First-principles data

r2SCAN with half a core hole run on amorphous In-Ga-Zn-O (In:Ga:Zn = 10:1:1), O atom (neighbours Zn at 1.92 Å (which has 4 O), In at 2.07 Å (6 O), In at 2.11 Å (6 O)), quenched, defect-free, sample ID 3, 1 eV broadening applied, energy calibrant: measured ZnO peak (remark: such values missed their lab check; a learned potential made the glass) finished: peak energy of the O K-edge absorption (5th of 5 peaks) = 543.2 eV
scalar-relativistic PBE0 run on an isolated pair of neutral Rb and Tc atoms, lowest electronic state found, spin-unrestricted (remark: unlike r2SCAN's) finished: net number of unpaired spins (0.3 Å apart) = 2, net number of unpaired spins (1.6 Å apart) = 2, net number of unpaired spins (1.8 Å apart) = 2
r2SCAN+rVV10//rev-vdW-DF2 run on Hdmpd adsorbed on Ru(10-11), Hdmpd: 2,4-dimethyl-1,3-pentadiene (remark: the same calculation in rev-vdW-DF2 missed its lab check) finished: adsorption energy (negative if bound) = -3.20 eV, formation energy (against CH4(g) and H2(g)) = 4.01 eV
harmonic transition-state theory on r2SCAN+rVV10//rev-vdW-DF2 run on the reaction SiFI* → SiF* + I* on Ni/Si-terminated NiSi(111) (remark: the same calculation in rev-vdW-DF2 missed its lab check on barriers; the surface itself rearranges; an adsorbate has partly split; the saddle has no imaginary mode on a rigid slab; the saddle is mainly another motion than the bond's breaking) finished: log10 of the forward rate constant in s⁻¹ (200 °C) = 11.2, log10 of the forward rate constant in s⁻¹ (300 °C) = 11.3, log10 of the forward rate constant in s⁻¹ (400 °C) = 11.5
scalar-relativistic r2SCAN run on single gas-phase pair of neutral Ru and Lu atoms, lowest state identified, spin-unrestricted SCF finished: net number of unpaired spins (0.35 Å apart) = 1, net number of unpaired spins (0.4 Å apart) = 3, net number of unpaired spins (0.45 Å apart) = 1, net number of unpaired spins (0.5 Å apart) = 1, net number of unpaired spins (0.6 Å apart) = 1, net number of unpaired spins (0.7 Å apart) = 1
PBEsol run on Cl substituting for O in a stack of amorphous HfO2 sandwiched between TiN(001) electrodes, with 5.2 nm⁻² of excess O, 2.3 Å from the outermost electrode layer at interface 1, site with 1 Hf + 1 Ti nearest neighbours, areal density 8.6×10¹³ cm⁻² (remark: one site in one model; not checked against measurements) finished: formation energy at the electrode's Fermi level (against Cl2 molecules and O2 molecules) = 1.00 eV
ωB97M-V/SMD//B3LYP-D4 run on first intermediate in the aqueous cleavage of the Ge-O bond of GeF3-OSiH3 (a cluster model of SiGe's oxide) by H2O2 (keeping its O-O bond), 3 further explicit waters, etchant at 1 mol/L, associative path; at this point: adduct finished: Ge-O Wiberg bond order (bond to the leaving group) = 0.69, intrinsic atomic orbital charge on the central Ge = 1.85 e, intrinsic atomic orbital charge on the leaving O = -0.96 e
r2SCAN+rVV10//rev-vdW-DF2 run on surface reaction Mo(NH2)Cl(ads) → MoCl(ads) + NH2(ads) on Mo/N-terminated β-Mo2N(001) (remark: this method puts whole depositions too far uphill; the program warned about an electronic state) finished: reaction energy (each species adsorbed separately) = 0.74 eV